Computed values

formula, space group, case, theory, remark, result
β-Ga2O3, No. 12, "substitutional indium impurity at the gallium site paired with a gallium vacancy (In_Ga–V_Ga), charge -2, spin 1/2, on the Ga site with 4 O at a mean 1.84 Å and the Ga site with 6 O at a mean 2.00 Å, about Cs symmetry, nucleus: Ga with 6 O at 1.87 to 2.19 Å, part of the defect, 6.53 Å from the atom with the most spin", DD-PBE0 on HSE06 geometries, the isotropic part lacks core polarization, isotropic ⁶⁹Ga hyperfine coupling a -0.57 MHz; axial ⁶⁹Ga hyperfine coupling b (A∥ = a + 2b) 0.07 MHz
α-quartz GeO2, P3121, Pt on Ge's site, DD-RSH-CAM, a further charge may be stable, lowest stable charge -4 e
SnF3-OSn(OH)3 cluster model of SnO2 at the third transition state of tin–oxygen bond scission by HF2⁻ in water, -, "3 further explicit waters, etchant at 1 mol/L, a path on which the metal first binds the new group; at this point: Sn-O breaks", B3LYP-D4/C-PCM, -, Sn-O distance (bond to the leaving group) 2.706 Å; magnitude of the imaginary frequency 69 cm-1
"SiMe3Cl adsorbed on fluorinated monoclinic ZrO2(001), with 7.5 bridging F per nm²", -, "coverage 0.93 per nm², reacted: split into SiC3H9 (on O) and Cl (on Zr), 1 Si-Cl bond opened", HSE06-D3//r2SCAN+rVV10, not checked against measurements; other products may be lower, reactive adsorption energy from the gas (negative if exothermic) -1.44 eV
"thermal ALD of Ni on Ni(111) from Ni(tmeda)Cl2, then HCHO", -, "doses: 10 Pa for 2 s then 100 Pa for 10 s, with 5 s purges, tmeda: tetramethylethylenediamine", a mean-field microkinetic model on rev-vdW-DF2 (worse than guessing on published processes), "this model missed its lab check; may miss an oxide, with no Hubbard U; the model has no sink for the precursor's carbon, so any that stays limits growth; no growth of Ni; that may be false, as this functional puts deposition too far uphill", net Ni growth per cycle (200 °C) 0.15 atoms/nm²
reaction C2* → 2 C* on Al/Co-terminated CoAl(110) precovered with 6.6 AlCl per nm², -, 0.91 nm² cell, r2SCAN+rVV10//rev-vdW-DF2, the same calculation in rev-vdW-DF2 missed its lab check on clean surfaces' barriers; the slab's lower magnetic state isn't used, "activation barrier from the adsorbed reactant 2.32 eV; reverse activation barrier from the separately adsorbed products 2.55 eV; energy of the transition state less that on the clean surface, both relative to the gas 1.23 eV"
reactant adduct in the vapor-phase protolysis step NbClF4 + HCl → NbCl2F3 + HF, -, singlet, ωB97X-D3(BJ), -, H-F distance (bond that the reaction forms) 2.54 Å; H-F Mayer bond order (bond that the reaction forms) 0.00
clean Ru(0001), -, "band of the rock of CH3 bonded to C (mixed with the Ru-O stretch of O bonded to C and Ru; skeletal bend at C bonded to two C, O and Ru; the lower in wavenumber of 2 such; one mode per cell) at the reacting site after the step Cu(acac)2 → Cu(acac)* + acac*, 1.0 nm² cell", r2SCAN+rVV10, not checked against measurements; the product may have lower forms, "infrared intensity (per cell, field normal to the surface) 0.9 km/mol"
reaction Ni(CH2CHCH2)(Cp)* → Ni(CH2CCH2)(Cp)* + H* on Si-terminated NiSi2(111) precovered with 5.2 CH3 per nm², -, 1.15 nm² cell, rev-vdW-DF2, this method missed its lab check on clean surfaces' barriers; DFT didn't follow the whole path; the clean surface's value is doubtful, "energy of the transition state less that on the clean surface, both relative to the gas 1.79 eV"
the gas-phase dissociative electron attachment e⁻ + LaCl2(NHtBu) → LaCl2⁻ + NHtBu, -, -, ωB97M-V//ωB97X-D3(BJ), not checked against measurements, thermochemical threshold energy at 0 K 2.81 eV
"process e⁻ + PCl2(NiPr2) → PCl2⁻ + NiPr2 (DEA, gas phase)", -, -, PBE0-D3(BJ)//ωB97X-D3(BJ), not checked against measurements, thermochemical threshold energy at 0 K 1.47 eV
amorphous SiO2 with 4.1 OH per nm², -, "etch step (*O)3Si(OH) + HF(g) + HF(g) → (*O)3SiF + HF(g) + H2O(g) (HF replacing OH, with a second HF as the proton's relay), at a site where one Si atom starts bonded to O at 1.59, O at 1.61, O at 1.64, O at 1.65 Å, 1.45 nm² cell", ωB97M-V//r2SCAN+rVV10 with a CCSD(T) cluster correction, "not checked against measurements; one patch of a glass that a learned potential made; one site of one small amorphous model; the surface is metastable, as it has a lower form", "co-adsorption energy of both molecules before reaction (negative if bound) -1.24 eV; reaction energy (from the separated reactants to the separated products) -0.19 eV; reaction energy (from the separated reactants to the adsorbed products, before desorption) -0.91 eV; desorption energy of both gaseous products 0.73 eV"
diamond-cubic Ge, Fd-3m, "Al on Ge's site, at the measured lattice, charge -1, Td symmetry, local vibrational mode: the only one, 3-fold degenerate", HSE06 hybrid DFT, -, "harmonic wavenumber (64-site cell, one k-point) 386 cm-1"
third transition state in the aqueous cleavage of the Si-Sb bond of SiF3-SbH2 (a cluster model of antimony-doped silicon) by F⁻, -, "3 further explicit waters, etchant at 1 mol/L, associative path; at this point: Si-Sb breaks", ωB97M-V/SMD//B3LYP-D4, -, Si-Sb Wiberg bond order (bond to the leaving group) 0.12; intrinsic atomic orbital charge on the central Si 2.03 e; intrinsic atomic orbital charge on the leaving Sb -0.59 e
dissociation of adsorbed CH3CH(CH3)OH into adsorbed CH3CH(CH2)OH and H on the Ir(111) surface precovered with 1.9 MeCp ligands per nm², -, 1.61 nm² cell, RPBE//rev-vdW-DF2, it binds differently on the clean surface; the clean surface's cell may differ in width, "energy of the transition state less that on the clean surface, both relative to the gas 0.69 eV"
clean W(110), -, "ordered monolayer of the phosphonic acid C6H2F5O3P (R-PO(OH)2 → RPO3H* + ½ H2, R = pentafluorophenyl), 2.83 molecules per nm², 1 per cell", rev-vdW-DF2, this kind of calculation missed its lab check; such changes were mostly too negative, change in work function on coating -1.10 eV